Simulation summary

Formula & Space group & Case & Theory & Calculated energy band gap [eV] & lab value \\
\hline
(11-20) InGeGaTe$_3$ surface & #156 & thickness t = 6.3 Å & HSE06 hybrid DFT & 0.26 & - \\
BaSrZrS$_2$Te$_2$ & #63 & - & HSE06 hybrid DFT & 0.60 & - \\
PdPt$_3$Au$_2$Zn$_2$ & #107 & - & HSE06 hybrid DFT & 0.00 & - \\
(100) CSi$_7$ surface & #12 & thickness t = 3.7 Å & vdW-DF-cx & 0.00 & - \\
ordered CaRhSn$_{0.25}$Si$_{0.5}$Ge$_{0.25}$N & #6 & - & HSE06 hybrid DFT & 0.00 & - \\
LaAg2Al2 & P4/nmm & - & HSE06 hybrid DFT & 0.00 & - \\
ordered Hf$_{1.5}$Zr$_{1.5}$Fe$_4$In & #8 & - & r²SCAN+rVV10 & 0.00 & - \\
TiRhCu & #107 & - & r2SCAN meta-GGA & 0.00 & - \\
CaMg$_2$Cu$_4$ & - & (100) thin film, ca. 13 Å thick, in the ordered crystal's own setting, outermost Cu sites occupied by Ag & DFT-LDA & 0.00 & - \\
Ba$_2$YS$_3$ & - & (10-10) thin film, ca. 14 Å thick, in the ordered crystal's own setting, outermost Ba sites occupied by Ca & HSE06 hybrid DFT & 0.00 & - \\
(110) Ti$_4$FeRh surface & #123 & thickness t = 6.4 Å & HSE06 hybrid DFT & 0.00 & - \\
(110) CsCl-type VRu surface & - & thickness t = 6.3 Å & HSE12s & 0.00 & bulk VRu (CsCl type, Pm-3m): band gap = 0 eV (a metal, no gap) \\